hydroxylated α-Al2O3(0001) (15.3 bridging OH/nm²), Al atom (bonded to C, and to 2 O of the surface) of intact adsorbed AlMe, coverage = 0.73/nm2
functional: r2SCAN ΔSCF on r2SCAN+rVV10 geometries
remark: its lab check passed, but had no case like this; its calibration, in a metal, may not carry over; at best metastable, as a reacted form is lower; a bond of the surface opens
core-level Al 2p3/2 binding energy (from the vacuum level of the adsorbate-free surface, calibrated to one measured line): 76.05 eV